crystal  space group  system  method  remark  f-orbital spin population in the atom's PAW sphere [electrons]
HfZrO4  Pc  La on Hf's site next to interstitial H, polar orthorhombic phase, Hf and Zr in alternate (001) planes, charge +1, spin 1/2, about C1 symmetry, nucleus: Zr with 7 O at 2.02 to 2.30 Å, 4.01 Å from the atom with the most spin  HSE06 hybrid DFT  a lower, rearranged state exists  0.001
alpha-alumina  R-3c  N–Zr defect pair (NO–ZrAl), charge +1, spin 1/2, about C1 symmetry, nucleus: Zr with 5 O at 1.97 to 2.17 Å and 1 N at 2.18 Å, part of the defect, 2.18 Å from the atom with the most spin  HSE06 hybrid DFT  -  0.002